Calculated properties

| Compound | Case | Functional | Remark | Result |
|---|---|---|---|---|
| amorphous-phase InGaZnO₄ | H atom (of a hydroxyl; nearest O at 1.042 and 1.43 Å; its O has Ga at 1.84 Å (which has 4 O), In at 2.12 Å (5 O)) at interstitial H (charge +1; as a hydroxyl; nearest metals Ga at 2.3 Å, In at 2.7 Å, In at 2.8 Å, Ga at 2.8 Å and In at 3.0 Å) | LAK on r2SCAN geometries | such values missed their lab check, which had only other elements; a learned potential made the glass | NQCC C_Q for ²H 0.112 MHz; EFG asymmetry parameter η 0.16 |
| pyrrole adsorbed on dried amorphous SiO2, with strained, exposed Si and 1.4 free OH per nm² | molecularly adsorbed at 0.69 per nm² | r2SCAN+rVV10 | one small patch, and a learned potential made the glass; the surface is metastable, as it has a lower form | shortest C_ads–Si_surf bond distance 2.05 Å; largest change in C–C bond distance upon adsorption 0.063 Å; largest adsorption-induced change in C-N bond length 0.058 Å; largest adsorption-induced change in C-H bond length 0.013 Å |